Fe on Si's site near the interface of pseudomorphic Si0.75Ge0.25 on Si(001) (2.1 Å into the Si0.75Ge0.25 from interface 1, at a site bonded to 4 Si) was studied in TASK (remark: one site in one model), where its thermodynamic charge transition level ε(0/-1) referenced to the Si₀.₇₅Ge₀.₂₅ valence band maximum equals 0.07 eV.
a Ge vacancy near the interface of SiO2 on Si0.75Ge0.25(110) strained to Si (4.8 Å into the Si0.75Ge0.25 from interface 1, at a site bonded to 1 Ge + 3 Si) was studied in HSE06 (remark: one site in one model; the carrier is trapped on other atoms nearby; this method missed its lab check), where its thermodynamic charge transition level ε(-1/-2) referenced to the Si₀.₇₅Ge₀.₂₅ valence band maximum equals 0.59 eV, its (-1/-2) charge transition level below the CBM of Si₀.₇₅Ge₀.₂₅ equals 0.31 eV, its (-1/-2) charge transition level above the a-SiO₂ VBM equals 4.41 eV and its (-1/-2) charge transition level below the CBM of amorphous SiO₂ equals 3.06 eV.
the Ge interstitial near the interface between HfO₂/SiO₂ and Si₀.₇₅Ge₀.₂₅(001) strained to Si (0.3 Å into the Si0.75Ge0.25 from interface 4, the lower (001) face of Si0.75Ge0.25 against SiO2, bonded to 3 Ge + 2 Si at charge +2, bonded to 1 Ge + 1 H + 1 Si at charge -1) was studied in HSE06 (remark: one site in one model; one charge is only metastable; the defect moves or rebonds away from this site; this method missed its lab check), where its thermodynamic charge transition level ε(0/-1) referenced to the Si₀.₇₅Ge₀.₂₅ valence band maximum equals 1.45 eV, its (0/-1) charge transition level below the CBM of Si₀.₇₅Ge₀.₂₅ equals -0.54 eV, its (0/-1) charge transition level above the a-HfO₂ VBM equals 4.95 eV, its (0/-1) charge transition level below the CBM of amorphous HfO₂ equals 0.60 eV, its (0/-1) charge transition level above the a-SiO₂ VBM equals 5.52 eV and its (0/-1) charge transition level below the CBM of amorphous SiO₂ equals 1.95 eV.